Calculated properties

tetragonal Hf-Pt-Zn compound HfPt₉Zn₂ (space group #123), Ni_{Pt} defect (site 3 of 4), 1 in 18; HSE06; DOS within ~0.4 eV of E_F 0.540 states/eV per atom
monoclinic ordered TiS₀.₅Te₁.₅ (space group #6), Bi_{Te} defect (site 2 of 3), 1 in 12; r²SCAN+D3(BJ); unit-cell edge length a 6.390 Å; cell parameter along the b axis 3.650 Å; lattice parameter c 6.502 Å; ⟨d⟩ from the doped site to its 3 NNs 2.850 Å; volumetric strain based on volume per atom -0.911 %